{"compound": "amorphous HfO₂ with 6.7 OH per 100 Å² of surface", "system": "reaction O-[C6H15Si]* + HfCp(NMe2)3 → O-Hf(C5H5)(NMe2)2* + [C6H15Si]NMe2 (HfCp(NMe2)3 = (cyclopentadienyl)tris(dimethylamido)hafnium) at a full inhibitor layer of butyl(dimethylamino)dimethylsilane (bound by SiMe2(nBu)(NMe2) + H* → SiC6H15* + C2H7N; 2.5 per nm²), less one molecule per cell,, 1.19 nm² cell, gas at 10 Pa", "method": "transition-state theory on ωB97M-V//r2SCAN+rVV10", "remark": "not checked against measurements; from a constrained structure, not a true saddle; one patch of a glass that a learned potential made; with estimated vibrations", "log10 of the rate constant of the reaction from the adsorbed state in s⁻¹ (250 °C)": -25.0}
{"compound": "(101)-oriented alpha-cristobalite SiO₂ with 4.9 Q3 Si-OH surface sites per nm²", "system": "band of the Si-O stretch of OH bonded to Si (mixed with the motion of the slab's own bonds; the higher in wavenumber of 2 such; one mode per cell) at the reacting site after the step O-SiH3* + H2O → O-SiH2(OH)* + H2 (earlier: SiH3(NiPr2) binds at O-H and loses NiPr2 as HNiPr2), 1.6 nm² cell", "method": "rev-vdW-DF2", "remark": "not checked against measurements; the product may have lower forms", "infrared intensity (per cell, field normal to the surface) [km/mol]": 110}